Computed values

We ran DFT (r2SCAN) on TiTa3Zr2N6 (R32) and found that its density of states within about 0.4 eV of the Fermi level is 0.385 states/eV per atom.